Simulation summary

The reaction Al* + F* + HBr(g) → AlBr* + HF(g) at a top Al atom (originally bonded to 6 F) on (01-12) surface of α-AlF3 at its hexacoordinate site (1.92 nm² supercell) was studied in ωB97M-V//r2SCAN+rVV10 (remark: not checked against measurements), where its reaction energy of the ligand's uptake equals 0.33 eV.